Calculated properties

| formula | symmetry | method | result |
|---|---|---|---|
| orthorhombic ordered Sn0.5Ge0.5Te | Pnma | HSE06 + spin-orbit coupling | n_i(300 K) 2.7e+15 cm⁻³; n_i(600 K) 7e+17 cm⁻³; n_i(900 K) 6e+18 cm⁻³ |
| triclinic MnInCr2O6 | P1 | r2SCAN+U and HSE06 | effective e_33 along the optimum direction 1.04 C m⁻²; maximum longitudinal piezoelectric strain coefficient 5.5 pC/N; largest shear piezoelectric modulus d 7.9 pC/N; hydrostatic d coefficient magnitude 2.5 pC/N; effective g_33 along the optimum direction 44.1 mV m/N; max. coupling kt² 3.3 % |